DFT results

1. (1 1 0)-oriented Ti4MoTe4 surface (I4/m, #87): r²SCAN+rVV10 surface energy γ 0.44 J/m^2
2. SrMg3SnN4 (Cm), (40-3) surface: DFT (r2SCAN) (remark: may be polar) surface energy γ 1.29 J/m^2